DFT results

clean (-111) facet of m-ZrO2, reaction Zr(OiPr)3* + iPrOH(g) → Zr(OiPr)4* + H* (on O) at a top Zr atom (originally bonded to 6 O), cell area 1.33 nm² by RPBE//r2SCAN+rVV10 (remark: not checked against measurements; a state may be metastable; crowded by its periodic images; the last uptake includes an O atom's return to its site) → reaction energy of ligand uptake -0.72 eV
α-Al2O3(0001) slab with a fluorinated surface holding 10.2 F per nm², reaction Al(CH3COO)2* + F* + CH3COOH(g) → Al(CH3COO)3* + HF(g) at a top Al atom (originally bonded to 3 F and 3 O), reconstructed surface, 1.37 nm² cell by HSE06-D3(BJ)//r2SCAN+rVV10 (remark: not checked against measurements; the surface has many rebuilt forms, and lower ones may exist) → reaction energy of ligand uptake 0.13 eV
β-ZrF4(100) with one ZrF4 adunit, reaction Zr* + CH3CN(g) → Zr(CH3CN)* at the added Zr atom (originally bonded to 6 F), cell area 1.54 nm² by ωB97M-V//r2SCAN+rVV10 (remark: not checked against measurements) → reaction energy of ligand uptake -1.44 eV
HfF4(100) with one added HfF4 unit, reaction Hf(HCOO)3* + F* + HCOOH(g) → Hf(HCOO)4* + HF(g) at the added Hf atom (originally bonded to 6 F), cell area 1.52 nm² by r2SCAN+rVV10 (remark: not checked against measurements) → reaction energy of ligand uptake 0.24 eV
NiF2(110), reaction Ni(hfac)* + F* + Hhfac(g) → Ni(hfac)2* + HF(g) at a top Ni atom (originally bonded to 5 F), 1.20 nm² cell by ωB97M-V//r2SCAN+rVV10 (remark: not checked against measurements; crowded by its periodic images) → reaction energy of ligand uptake 0.30 eV
α-AlF3(01-12) at its sixfold site, reaction AlI* + F* + SiI4(g) → AlI2* + SiFI3(g) at a top Al atom (originally bonded to 6 F), 1.92 nm² cell by rev-vdW-DF2//r2SCAN+rVV10 (remark: not checked against measurements; a state may be metastable) → reaction energy of ligand uptake 0.58 eV
(001)-oriented SnF4 surface, reaction SnH2* + F* + H2(g) → SnH3* + HF(g) at a top Sn atom (originally bonded to 6 F), cell area 1.65 nm² by RPBE//r2SCAN+rVV10 (remark: not checked against measurements; a state may be metastable) → reaction energy of ligand uptake 0.72 eV
sixfold-coordinated site on ScF3(100), reaction Sc(NMe2)2* + F* + HNMe2(g) → Sc(NMe2)3* + HF(g) at a top Sc atom (originally bonded to 6 F), cell area 1.62 nm² by ωB97M-V//r2SCAN+rVV10 (remark: not checked against measurements; a state may be metastable) → reaction energy of ligand uptake 2.25 eV